First-principles data

cubic SiB₆
functional: HSE
ΔE_f: 0.50 eV per atom
experiment: SiB6 (phase not stated): formation enthalpy -117 kJ/mol

AgIO₃ [Pca2₁, No. 29]
functional: r²SCAN+D3
ΔE_f: -0.34 eV per atom
experiment: formation enthalpy -42.02 kcal/mol (298 K)